1. gaseous Sb(NH2), name: amidoantimony: G0W0@ωB97X-D3(BJ)//ωB97X-D3(BJ) (remark: not checked against measurements; a ground state's spin is unsure) E<sub>B</sub> of occupied level 1 (numbered from the HOMO, degenerate levels grouped) 7.6 eV, E<sub>B</sub> of occupied level 2 (numbered from the HOMO, degenerate levels grouped) 8.4 eV, E<sub>B</sub> of occupied level 3 (numbered from the HOMO, degenerate levels grouped) 9.9 eV, E<sub>B</sub> of occupied level 4 (numbered from the HOMO, degenerate levels grouped) 10.8 eV, E<sub>B</sub> of occupied level 5 (numbered from the HOMO, degenerate levels grouped) 11.6 eV, E<sub>B</sub> of occupied level 6 (numbered from the HOMO, degenerate levels grouped) 12.6 eV
2. amorphous In-Ga-Zn oxide (In:Ga:Zn = 1:4:1), O atom (neighbours Zn at 1.88 Å (which has 4 O), Ga at 1.88 Å (4 O), Ga at 1.90 Å (5 O); 2.03 Å from the defect) at an O vacancy (charge +2; the missing O was bonded to 1 In, 2 Ga and 1 Zn; nearest metals Ga at 1.9 Å, Zn at 2.2 Å, In at 2.3 Å, Ga at 2.4 Å and Ga at 3.5 Å): r2SCAN with half a core hole (remark: such values missed their lab check; a learned potential made the glass; includes a lasting rearrangement of the glass) chemical shift of the O K absorption edge onset vs. the same atom with the defect absent -0.09 eV, O K-edge XANES centroid shift (same atom, with defect minus without) -0.03 eV
3. fluorine-terminated rutile GeO<sub>2</sub>(110) (terminal F: 5.6 nm⁻², bridging F: 5.6 nm⁻²) after O → 2 F substitution at 0.9 sites/nm², surface unit cell of 1.07 nm²: r2SCAN+rVV10 (remark: a rebuilt layer, which a real surface needn't reach; from a provisional projection; sensitive to the slab's thickness) arithmetic mean of the F-Ge ICOHP over added F atoms bonded to 2 Ge -4.56 eV, ICOBI bond index of the F–Ge bonds, averaged over added F with Ge coordination number 2 0.37
4. vanadium aluminum carbide in P6<sub>3</sub>/mmc, Ag diffusing by the vacancy mechanism, substitutional on the Al site, paired with V_Al: optB86b-vdW on r2SCAN geometries (remark: not checked against measurements; activation energies built on it missed their lab check) barrier to migration parallel to the (001) plane 0.74 eV, highest saddle-point energy for solute jumps, relative to the most stable solute–vacancy pair 0.71 eV
5. homogeneous gas reaction of Ir(CH<sub>2</sub>CHCH<sub>2</sub>)(CO)<sub>3</sub> with N<sub>2</sub>O yielding IrO(CH<sub>2</sub>CHCH<sub>2</sub>)(CO)<sub>3</sub> and N<sub>2</sub> by transfer of an oxygen atom: ωB97M-V//ωB97X-D3(BJ) (remark: this method missed its lab check on activation energies; a far lower saddle may exist) 298 K enthalpy of the transition structure for elementary step 2 of 2 on the singlet PES relative to infinitely separated reactants -8.4 kJ/mol
6. wurtzite BeO in P63mc, F on O's site next to a vacancy of Be, in its lowest form at each charge: HSE06 hybrid DFT (remark: not checked against measurements) charge-state transition level (0/-1) referenced to the VBM 1.81 eV, dε(0/-1)/dP, referenced to the VBM 5 meV/GPa, pressure coefficient of the (0/-1) transition level relative to the conduction band, as depth below the CBM 45 meV/GPa
7. isolated gold adatom on the (0001) surface of titanium subjected to 3% tensile biaxial strain: RPBE (remark: the same calculation in r2SCAN+rVV10 missed its lab check on metal adatoms) energy of adsorption from the free atom (negative for stable adsorption) -3.641 eV
8. adsorbed RuCl2(CO)3 on Ru(0001) with preadsorbed B at 23.9 atoms/nm², A = 1.59 nm²: rev-vdW-DF2 (remark: an adsorbed state may be short-lived; the search may have missed a lower arrangement of the layer) smallest bond length between Ru of the adsorbate and B of the surface 2.28 Å, smallest bond length between Cl of the adsorbate and B of the surface 1.89 Å, longest intra-adsorbate Ru-C bond length 1.98 Å, carbon–oxygen bond length in the adsorbate 1.15 Å, longest intra-adsorbate Ru-Cl bond length 2.50 Å
9. gaseous RhH(hfac)(OH)(CO), hfac: hexafluoroacetylacetonate: ωB97X-D3(BJ) (remark: a species has a lower, rearranged form) permanent electric dipole moment (μ) 1.36 D
10. a bilayer of HfSSe (S-Hf-Se from the bottom) on HfSSe (Se-Hf-S from the bottom) in AcB AcB stacking, sites lettered from the bottom, anions in capitals: HSE06-D3(BJ) on r2SCAN+rVV10 geometries (remark: not checked against measurements; sensitive to the layer spacing, which this method didn't relax) total energy minus that of the AcB CbA stacking -30.08 meV per unit cell
11. decomposition of RhCl3* to RhCl2* + Cl* over Al/Rh-terminated RhAl(110) in the presence of coadsorbed CH3 (7.9 nm⁻²), A = 1.01 nm²: harmonic transition-state theory on RPBE//rev-vdW-DF2 (remark: any barrier to entering the layer is left out; may be too fast, as any rise to the separated fragments isn't counted) log10 of the reactive sticking coefficient at 300 °C, neglecting site blocking by the layer -15.3
12. nickel monosilicide in Pnma, freestanding 1.28 nm thick membrane with (100) surface orientation, made, 20 atomic planes, both sides ending in Si 0.87 Å above the adjacent Ni plane as cut, ordered N overlayer adsorbed on the upper side at 5.4 atoms nm⁻², current in the [001] direction at 300 K: PBEsol on rescaled r2SCAN geometries (remark: not checked against measurements; partly reconstructed from the ideal cut; functionals differ widely on its moments) ballistic conductance per unit width at E − E<sub>F</sub> = -0.2 eV 3.95 G₀/nm, ballistic conductance per unit width at E − E<sub>F</sub> = -0.1 eV 4.94 G₀/nm, ballistic conductance per unit width at E − E<sub>F</sub> = +0.1 eV 5.80 G₀/nm, ballistic conductance per unit width at E − E<sub>F</sub> = +0.2 eV 5.43 G₀/nm
13. 3C-SiC in F-43m, B on C's site next to B on Si's site, 3C polytype, charge +1, spin 1/2, about Cs symmetry, nucleus: B with 3 Si at 1.93 to 1.99 Å, part of the defect and with the most spin: r2SCAN on HSE06 geometries (remark: probably depends on the cell's size) boron-11 quadrupole coupling constant (QCC) 5.12 MHz, net spin within the atom's Voronoi cell 0.219 electrons
14. Li at the Σ5 (310)[001] symmetric tilt grain boundary in fcc Cu, one solute atom per 0.81 nm²: GGA-PBEsol (remark: only its sign in r2SCAN was checked against measurements) Rice-Wang change in cleavage work per impurity atom (negative when embrittling), impurity left in place on cleavage -0.22 eV
15. fluorinated MgO(111), with 13.1 F per nm², reaction Mg* + 2 F* → Mg vacancy + MgF2(g) at a top Mg atom (originally bonded to 3 O and 3 F), surface unit cell of 1.22 nm²: ωB97M-V//r2SCAN+rVV10 (remark: not checked against measurements) etch product desorption energy 6.96 eV
16. a Si dangling bond (backed by three N) with P in place of the Si near the interface of Si3N4 on the polar faces of Al0.25Ga0.75N, 1.0 Å into the amorphous Si3N4 from interface 2, the N face, (000-1), of Al0.25Ga0.75N against Si3N4: r2SCAN meta-GGA (remark: one site in one model; a metastable level in HSE06; the defect moves or rebonds away from this site; the same calculation in HSE06 missed its lab check) defect transition level (+2/+1) above E<sub>V</sub> of Al<sub>0.25</sub>Ga<sub>0.75</sub>N 1.33 eV